DD-PBE0 on HSE06 geometries predicts that W on Hf's site next to a vacancy of O in monoclinic HfO2 (P21/c) (charge -2, spin 1, on the O site with 3 Hf at a mean 2.08 Å, about C1 symmetry, nucleus: Hf with 6 O at 2.06 to 2.38 Å and 1 W at 2.75 Å, 2.75 Å from the atom with the most spin) (remark: the ground state is unsure) has a net spin on the atom (in its Voronoi cell) of 0.024 electrons.